Computed values

| formula | symmetry | system | functional | remark | result | expt. |
|---|---|---|---|---|---|---|
| Sn2GeSi3N8 | Pm | -2.4% uniaxial strain along [001] | SevenNet-0 (machine-learned potential) | - | average volume per atom 12.9 Å³/atom | - |
| cobalt nickel silicide (CoNi2Si6) | Immm, no. 71 | uniaxial [010] strain of +1% | r²SCAN | - | unit cell dimension a 3.765 angstrom; lattice parameter b 5.387 angstrom; length of lattice vector c 11.30 angstrom; density 4.997 g/cc; average distance from each atom to its closest neighbor 2.303 angstrom; shortest Co–neighbor distance in the first coordination shell 2.295 angstrom | - |
| MnNiS2 | Imma | - | MACE-MPA-0 (machine-learned potential) | - | average volume per atom 14.8 Å³/atom | - |
| Ga2NP | P-4m2, no. 115 | - | DFT-LDA | - | Hill-averaged shear modulus GH 70.60 GPa; Young's modulus (Voigt–Reuss–Hill average) 178.9 GPa; elastic tensor component C11 243.5 GPa; elastic tensor component C12 54.28 GPa; elastic tensor component C13 97.13 GPa | - |
| tantalum niobium nitride (TaNb3N4) | Imm2, no. 44 | - | GGA-PBEsol | - | E_f -1.38 eV/atom | - |
| strontium niobium ruthenium silicide (SrNbRu2Si2) | P4mm, no. 99 | fixed SrHfRu2Si2 cell | GGA-PBE | - | average distance from each atom to its closest neighbor 2.611 angstrom; average distance from the Nb site to its 9 nearest neighbors 2.817 angstrom | - |
| scandium tantalum indium carbide (ScTaInC) | P6_3mc, no. 186 | (0001) in-plane biaxial strain of -1.6% | PET-OMAD-S (machine-learned potential) | - | average volume per atom 15.9 Å³/atom | - |
| WMoSi4 | P2 | -3% biaxial strain in the (001) plane | GGA-PBEsol | - | maximum distance from Si to its first-shell neighbors 2.594 angstrom; lattice strain perpendicular to the (001) planes 2.003 % | - |
| Mo-Cu compound MoCu | R-3m, no. 166 | - | GGA-PBEsol | - | E_f 0.34 eV/atom | - |
| Ti4SiPd | P-6m2, no. 187 | - | GGA-PBEsol | - | density of states N(E) averaged over approximately EF ± 0.2 eV 0.924 states/eV per atom | - |
| scandium aluminum nitride (ScAlN2) | R-3m, no. 166 | - | GGA-PBEsol | - | average volume per atom 9.7 Å³/atom | - |
| Ga3AlP2Sb2 | Fmm2, no. 42 | - | GGA-PBE | doubtful: the gap is so narrow that the bands may be inverted | electron effective mass m* 0.04 m0 | - |
| yttrium gallium nitride (YGa2N3) | Cm, no. 8 | - | PET-MAD-S 1.6 (machine-learned potential) | - | Hill-averaged shear modulus GH 53.25 GPa; Young's modulus (Voigt–Reuss–Hill average) 142.0 GPa; Poisson's ratio (Voigt–Reuss–Hill average) 0.333; polycrystalline longitudinal sound velocity 6.197 km s⁻¹; polycrystalline transverse sound velocity 3.100 km s⁻¹; Debye characteristic temperature from elastic data 434.8 K | - |
| Co2PSb | P-6m2, no. 187 | - | DFT-LDA | - | density of states N(E) averaged over approximately EF ± 0.2 eV 0.662 states/eV per atom; average electron speed at the Fermi level 4.483 10⁵ m/s | - |
| sodium iron zinc arsenide (Na4Fe3ZnAs4) | Pmm2, no. 25 | uniaxial [100] strain of +1% | WC | - | total magnetic moment per atom 0.65 μB per atom | - |
| zirconium tantalum vanadium nitride (ZrTa2VN4) | Cmmm, no. 65 | under an applied pressure of 3 GPa | PW91 | - | density of states N(E) averaged over approximately EF ± 0.2 eV 0.458 states/eV per atom; spin polarisation near the Fermi level 16.70 %; highest spin moment of any atom 1.325 μ_B | - |
| Fe-Co-Pd-Ni compound Fe7Co3Pd3Ni | P4mm, no. 99 | +3.6% (001) biaxial strain, out-of-plane dimension fixed | GGA-PBE | - | total magnetic moment per atom 1.96 μB per atom | - |
| Ni2SeTe | - | atomically thin sheet | AM05 | doubtful | work function 4.83 eV | - |
| δ-AuSn | - | (11-20) in-plane biaxial strain of -1.5% | GGA-PBEsol | - | computed Eg 0.00 eV | unstrained AuSn (B8_1, P63/mmc): band gap 0 eV (a metal, no gap) |
| hcp nickel | P6_3/mmc, no. 194 | uniaxial ε_[1-100] = +1.6%, ε⊥ = 0 | GGA-PBEsol | - | average distance from each atom to its closest neighbor 2.447 angstrom; shortest Ni–neighbor distance in the first coordination shell 2.447 angstrom; maximum distance from Ni to its first-shell neighbors 2.476 angstrom | - |
| Pd-Pt-Ni compound PdPt4Ni3 | P4mm, no. 99 | - | EAM (force field) | - | K0 222 GPa | - |
| 2H β-gallium(II) selenide | - | - | PET-OMAD-S+D3(BJ) (machine-learned potential) | - | Hill-averaged shear modulus GH 22.17 GPa; Young's modulus (Voigt–Reuss–Hill average) 55.95 GPa; relative energy E_rel (reference: P-6m2 structure) 0.98 meV/atom | - |
| lonsdaleite (carbon) | - | (0001) in-plane biaxial strain of -0.8% | GW (G0W0@PBE) | - | computed Eg 4.46 eV | unstrained C (diamond): band gap 5.47 eV (near room temperature) |
| lead tin bromide (PbSnBr6) | R3, no. 146 | - | PET-OMat-S+D3(BJ) (machine-learned potential) | - | E_f -1.04 eV/atom | - |
| indium gallium nitride (InGa5N6) | P3m1, no. 156 | - | DFT-LDA | doubtful: it includes the strain energy of another functional's geometry | E_f -0.59 eV/atom | - |
| AlBNSb | Cm, no. 8 | - | rev-vdW-DF2 | - | density of states N(E) averaged over approximately EF ± 0.2 eV 0.306 states/eV per atom | - |
| PdPtAu2 | P-6m2 | - | r²SCAN | - | density of states N(E) averaged over approximately EF ± 0.2 eV 0.506 states/eV per atom; average electron speed at the Fermi level 6.810 10⁵ m/s | - |
| Li5NCl2 | R-3m, no. 166 | - | r²SCAN | - | unit cell dimension a 3.623 angstrom; length of lattice vector c 28.56 angstrom; density 1.835 g/cc; average distance from each atom to its closest neighbor 2.186 angstrom; shortest Cl–neighbor distance in the first coordination shell 2.505 angstrom; maximum distance from Cl to its first-shell neighbors 2.560 angstrom | - |
| magnesium germanide | P6_3/mmc, no. 194 | - | GGA-PBEsol | - | density of states N(E) averaged over approximately EF ± 0.2 eV 0.322 states/eV per atom | - |
| titanium niobium silicide (TiNbSi2) | Cmmm, no. 65 | (001) in-plane biaxial strain of -1.2% | GGA-PBEsol | - | computed Eg 0.00 eV | - |
| InGaSbAs | Cm, no. 8 | - | GGA-PBEsol | - | density 5.560 g/cc; average distance from each atom to its closest neighbor 2.578 angstrom; unit cell dimension a 22.45 angstrom; lattice parameter b 4.315 angstrom; length of lattice vector c 7.478 angstrom; β (conventional cell) 109.5 degrees | - |
| Pt-Zn-Sn compound Pt3Zn3Sn2 | Pmm2, no. 25 | uniaxial [100] strain of +1% | r²SCAN | - | average volume per atom 16.7 Å³/atom | - |